DFT results

Ba2HfZrS6 (space group P-3m1) by PET-MAD-S 1.6 (machine-learned potential) -> elastic tensor component C11 78.44 GPa, elastic tensor component C12 28.94 GPa, elastic tensor component C13 13.67 GPa, elastic tensor component C33 112.1 GPa, elastic tensor component C44 -13.09 GPa
Hf2CrN3 (space group C2/m), Immm ordering by MACE-MPA-0 (machine-learned potential) -> energy relative to the ordered C2/c structure -1.146 meV/atom
Ba2ZrHfO6 (space group Fm-3m), keeping the Ba2ZrTiO6 lattice by GGA-PBE -> calculated electronic band gap 3.5 eV
zinc blende aluminium phosphide (space group F-43m), +2.25% biaxial strain parallel to (001) by PET-OMAD-S (machine-learned potential) -> cell volume per atom 21 Å³ per atom